| Formula | Space group | Method | Bulk modulus [GPa] |
|---|---|---|---|
| Cu4RuNb | #216 | HSE06 | 197 |
| BeSnPAs | I212121 | PET-OMat-S (machine-learned potential) | 65 |
| AlCoMnTa | #216 | PBEsol | 229 |
| Hf3Co4Al | R-3m | HSE06 | 125 |